Computed values

According to PBEsol, the (110) surface of TiTaW2 (F-43m) (4.5 Å film) has a surface energy of 2.78 J/m². At the PET-OMat-S (machine-learned potential) level, the point defect Bi_{Sn} (next to 6 Ag and 6 Sn) in trigonal Ag5 Pd4 Sn3 (P3m1, #156) (site fraction 1/12) shows a substitution energy of 0.52 eV. At the HSE06 level, monoclinic Ag1 O2 P1 S2 Zn1 (C2, #5) shows a hole mass (harmonic mean over directions) of 0.953 m_e and an energy of mixing from AgZnPO4 and AgZnPS4 in the I-4 structure of 11.71 meV/atom. According to PET-MAD-S 1.6 (machine-learned potential), tetragonal Al1 Sc2 Zn1 (P4/mmm, #123) has a shear modulus (Hill average) of 47.96 GPa, a Young's modulus (Hill average) of 118.4 GPa, an elastic constant C11 of 108.5 GPa, an elastic constant C12 of 55.06 GPa, an elastic constant C13 of 59.24 GPa and an elastic constant C33 of 105.6 GPa. At the HISS level, the neutral point defect Mo_{i} in monoclinic Cl2 Mo1 O2 (Cc, #9) (30 atoms/cell) shows a calculated gap between filled and empty levels of 1.619 eV and a net spin moment of the cell of 2 μB. According to optB88-vdW, the rhombohedral La1 Rb1 Se2 (11-20) surface (R-3m, #166) (8.8 Å thin film) (remark: doubtful: it includes the strain energy of another functional's geometry) has a surface energy of 0.68 J/m². At the PBEsol level, the point defect In_{Te} in cubic Te (Pm-3m, #221) (site fraction 1/64) shows a density of states within about 0.4 eV of the Fermi level of 0.574 states/eV per atom. At the r2SCAN level, tetragonal Br4 Cs2 I2 Ta1 (I4/mmm, #139) shows a density of states within about 0.4 eV of the Fermi level of 0.771 states/eV per atom.